reznitskyite (CaMgVO₄F)
functional: r2SCAN
rms displacement of F along the a axis at 298 K: 0.116 Å
rms displacement of F along the b axis at 298 K: 0.086 Å
F c-axis RMS displacement at 298 K: 0.079 Å

HoSI in Pmmn
functional: r2SCAN+rVV10
rms displacement of Ho along the a axis at 298 K: 0.093 Å
rms displacement of Ho along the b axis at 298 K: 0.086 Å
Ho c-axis RMS displacement at 298 K: 0.132 Å
rms displacement of S along the a axis at 298 K: 0.101 Å
rms displacement of S along the b axis at 298 K: 0.079 Å
S c-axis RMS displacement at 298 K: 0.135 Å

Cr₃(PO₄)₂ in P2₁/c
functional: r2SCAN+U
rms displacement of Cr along the a axis at 298 K: 0.086 Å
rms displacement of Cr along the b axis at 298 K: 0.075 Å
Cr c-axis RMS displacement at 298 K: 0.092 Å
rms displacement of P along the a axis at 298 K: 0.070 Å
rms displacement of P along the b axis at 298 K: 0.066 Å
P c-axis RMS displacement at 298 K: 0.068 Å

ZnGaAlO₄ in Imma
functional: r2SCAN
rms displacement of Al along the a axis at 298 K: 0.057 Å
rms displacement of Al along the b axis at 298 K: 0.063 Å
Al c-axis RMS displacement at 298 K: 0.059 Å
rms displacement of O along the a axis at 298 K: 0.064 Å
rms displacement of O along the b axis at 298 K: 0.064 Å
O c-axis RMS displacement at 298 K: 0.064 Å

Li₂PdP₂O₇ in Imma
functional: r2SCAN
rms displacement of P along the a axis at 298 K: 0.106 Å
rms displacement of P along the b axis at 298 K: 0.078 Å
P c-axis RMS displacement at 298 K: 0.103 Å
rms displacement of O along the a axis at 298 K: 0.123 Å
rms displacement of O along the b axis at 298 K: 0.093 Å
O c-axis RMS displacement at 298 K: 0.122 Å

Ag5BS4 in Pmmn
functional: r2SCAN
rms displacement of Ag along the a axis at 298 K: 0.150 Å
rms displacement of Ag along the b axis at 298 K: 0.154 Å
Ag c-axis RMS displacement at 298 K: 0.135 Å
rms displacement of B along the a axis at 298 K: 0.100 Å
rms displacement of B along the b axis at 298 K: 0.105 Å
B c-axis RMS displacement at 298 K: 0.105 Å

HfSnO₄ in Cmmm
functional: r2SCAN
rms displacement of O along the a axis at 298 K: 0.077 Å
rms displacement of O along the b axis at 298 K: 0.077 Å
O c-axis RMS displacement at 298 K: 0.064 Å

Ba₂SrTe₃ in P3̄m1
functional: r2SCAN+rVV10
Ba c-axis RMS displacement at 298 K: 0.111 Å
√⟨u_⊥c²⟩ of Ba at 298 K: 0.108 Å
Sr c-axis RMS displacement at 298 K: 0.111 Å
√⟨u_⊥c²⟩ of Sr at 298 K: 0.111 Å
Te c-axis RMS displacement at 298 K: 0.110 Å
√⟨u_⊥c²⟩ of Te at 298 K: 0.109 Å

PrCrTeO₆ in P3̄1c
functional: r2SCAN+U
Pr c-axis RMS displacement at 298 K: 0.062 Å
√⟨u_⊥c²⟩ of Pr at 298 K: 0.081 Å
Cr c-axis RMS displacement at 298 K: 0.071 Å
√⟨u_⊥c²⟩ of Cr at 298 K: 0.058 Å
Te c-axis RMS displacement at 298 K: 0.063 Å
√⟨u_⊥c²⟩ of Te at 298 K: 0.055 Å

Mg₂GaSbN₄ in Pmn2₁
functional: r2SCAN
rms displacement of Sb along the a axis at 298 K: 0.057 Å
rms displacement of Sb along the b axis at 298 K: 0.057 Å
Sb c-axis RMS displacement at 298 K: 0.059 Å
rms displacement of N along the a axis at 298 K: 0.070 Å
rms displacement of N along the b axis at 298 K: 0.068 Å
N c-axis RMS displacement at 298 K: 0.071 Å

RhO(OH) in Pmn2₁
functional: r2SCAN
rms displacement of Rh along the a axis at 298 K: 0.048 Å
rms displacement of Rh along the b axis at 298 K: 0.049 Å
Rh c-axis RMS displacement at 298 K: 0.050 Å
rms displacement of O along the a axis at 298 K: 0.063 Å
rms displacement of O along the b axis at 298 K: 0.063 Å
O c-axis RMS displacement at 298 K: 0.063 Å

Bi₂ZnFeO₆ in R3
functional: r2SCAN+U
O c-axis RMS displacement at 298 K: 0.097 Å
√⟨u_⊥c²⟩ of O at 298 K: 0.091 Å

SrLa₃V₄O₁₆ in P4̄m2
functional: r2SCAN
O c-axis RMS displacement at 298 K: 0.096 Å
√⟨u_⊥c²⟩ of O at 298 K: 0.120 Å

Ca2Fe2O7 in Imma
functional: r2SCAN+U
rms displacement of O along the a axis at 298 K: 0.078 Å
rms displacement of O along the b axis at 298 K: 0.085 Å
O c-axis RMS displacement at 298 K: 0.081 Å

Er(OH)₂Cl in P2₁/m
functional: r2SCAN+rVV10
rms displacement of Er along the a axis at 298 K: 0.074 Å
rms displacement of Er along the b axis at 298 K: 0.064 Å
Er c-axis RMS displacement at 298 K: 0.088 Å
rms displacement of O along the a axis at 298 K: 0.083 Å
rms displacement of O along the b axis at 298 K: 0.087 Å
O c-axis RMS displacement at 298 K: 0.089 Å

Hf2CN in R-3m
functional: r2SCAN
Hf c-axis RMS displacement at 298 K: 0.049 Å
√⟨u_⊥c²⟩ of Hf at 298 K: 0.050 Å
C c-axis RMS displacement at 298 K: 0.058 Å
√⟨u_⊥c²⟩ of C at 298 K: 0.057 Å
N c-axis RMS displacement at 298 K: 0.059 Å
√⟨u_⊥c²⟩ of N at 298 K: 0.061 Å

AgBi4F13 in I-4
functional: r2SCAN
Ag c-axis RMS displacement at 298 K: 0.093 Å
√⟨u_⊥c²⟩ of Ag at 298 K: 0.182 Å
Bi c-axis RMS displacement at 298 K: 0.098 Å
√⟨u_⊥c²⟩ of Bi at 298 K: 0.093 Å
F c-axis RMS displacement at 298 K: 0.115 Å
√⟨u_⊥c²⟩ of F at 298 K: 0.117 Å

Cs4K2CuSi2O8 in P42/mnm
functional: r2SCAN
Si c-axis RMS displacement at 298 K: 0.093 Å
√⟨u_⊥c²⟩ of Si at 298 K: 0.104 Å
O c-axis RMS displacement at 298 K: 0.125 Å
√⟨u_⊥c²⟩ of O at 298 K: 0.133 Å

NaZr₂(PO₄)₃ in R3̄c
functional: r2SCAN
O c-axis RMS displacement at 298 K: 0.112 Å
√⟨u_⊥c²⟩ of O at 298 K: 0.110 Å

SrRuF₆ in P1̄
functional: r2SCAN
rms displacement of F along the a axis at 298 K: 0.122 Å
rms displacement of F along the b axis at 298 K: 0.120 Å
F c-axis RMS displacement at 298 K: 0.125 Å

Gd5Lu3O12 in I212121
functional: r2SCAN
rms displacement of O along the a axis at 298 K: 0.076 Å
rms displacement of O along the b axis at 298 K: 0.076 Å
O c-axis RMS displacement at 298 K: 0.076 Å

SrBON in P2₁/c
functional: r2SCAN
rms displacement of Sr along the a axis at 298 K: 0.087 Å
rms displacement of Sr along the b axis at 298 K: 0.082 Å
Sr c-axis RMS displacement at 298 K: 0.093 Å
rms displacement of B along the a axis at 298 K: 0.075 Å
rms displacement of B along the b axis at 298 K: 0.073 Å
B c-axis RMS displacement at 298 K: 0.089 Å

La₃ScO₆ in Cmc2₁
functional: r2SCAN
rms displacement of La along the a axis at 298 K: 0.073 Å
rms displacement of La along the b axis at 298 K: 0.075 Å
La c-axis RMS displacement at 298 K: 0.071 Å
rms displacement of Sc along the a axis at 298 K: 0.085 Å
rms displacement of Sc along the b axis at 298 K: 0.081 Å
Sc c-axis RMS displacement at 298 K: 0.064 Å

LiCrBr4 in P2/m
functional: r2SCAN+U+rVV10
rms displacement of Li along the a axis at 298 K: 0.189 Å
rms displacement of Li along the b axis at 298 K: 0.152 Å
Li c-axis RMS displacement at 298 K: 0.147 Å
rms displacement of Cr along the a axis at 298 K: 0.113 Å
rms displacement of Cr along the b axis at 298 K: 0.092 Å
Cr c-axis RMS displacement at 298 K: 0.104 Å

Fe₃Al₂B₂ in Cmmm
functional: r2SCAN
rms displacement of Fe along the a axis at 298 K: 0.060 Å
rms displacement of Fe along the b axis at 298 K: 0.060 Å
Fe c-axis RMS displacement at 298 K: 0.058 Å
rms displacement of Al along the a axis at 298 K: 0.069 Å
rms displacement of Al along the b axis at 298 K: 0.066 Å
Al c-axis RMS displacement at 298 K: 0.068 Å

MgSnTeO₆ in P3̄1c
functional: r2SCAN
O c-axis RMS displacement at 298 K: 0.078 Å
√⟨u_⊥c²⟩ of O at 298 K: 0.073 Å

La2CuAlS5 in Cmc21
functional: r2SCAN
rms displacement of La along the a axis at 298 K: 0.072 Å
rms displacement of La along the b axis at 298 K: 0.100 Å
La c-axis RMS displacement at 298 K: 0.086 Å
rms displacement of Cu along the a axis at 298 K: 0.097 Å
rms displacement of Cu along the b axis at 298 K: 0.107 Å
Cu c-axis RMS displacement at 298 K: 0.175 Å

ScPSe2S2 in P-1
functional: r2SCAN+rVV10
rms displacement of Sc along the a axis at 298 K: 0.099 Å
rms displacement of Sc along the b axis at 298 K: 0.108 Å
Sc c-axis RMS displacement at 298 K: 0.135 Å
rms displacement of P along the a axis at 298 K: 0.097 Å
rms displacement of P along the b axis at 298 K: 0.102 Å
P c-axis RMS displacement at 298 K: 0.130 Å

Mn2TiO6 in P-31m
functional: r2SCAN+U
Mn c-axis RMS displacement at 298 K: 0.053 Å
√⟨u_⊥c²⟩ of Mn at 298 K: 0.048 Å
Ti c-axis RMS displacement at 298 K: 0.057 Å
√⟨u_⊥c²⟩ of Ti at 298 K: 0.062 Å
O c-axis RMS displacement at 298 K: 0.064 Å
√⟨u_⊥c²⟩ of O at 298 K: 0.062 Å

CuPtRhS₄ in Imma
functional: r2SCAN
rms displacement of Rh along the a axis at 298 K: 0.060 Å
rms displacement of Rh along the b axis at 298 K: 0.062 Å
Rh c-axis RMS displacement at 298 K: 0.063 Å
rms displacement of S along the a axis at 298 K: 0.071 Å
rms displacement of S along the b axis at 298 K: 0.070 Å
S c-axis RMS displacement at 298 K: 0.072 Å

Cu₂HfTe₃ in C2/m
functional: r2SCAN
rms displacement of Cu along the a axis at 298 K: 0.120 Å
rms displacement of Cu along the b axis at 298 K: 0.121 Å
Cu c-axis RMS displacement at 298 K: 0.112 Å
rms displacement of Hf along the a axis at 298 K: 0.089 Å
rms displacement of Hf along the b axis at 298 K: 0.091 Å
Hf c-axis RMS displacement at 298 K: 0.090 Å

BiCdO₃ in R3
functional: r2SCAN
Bi c-axis RMS displacement at 298 K: 0.089 Å
√⟨u_⊥c²⟩ of Bi at 298 K: 0.076 Å
Cd c-axis RMS displacement at 298 K: 0.097 Å
√⟨u_⊥c²⟩ of Cd at 298 K: 0.087 Å
O c-axis RMS displacement at 298 K: 0.110 Å
√⟨u_⊥c²⟩ of O at 298 K: 0.096 Å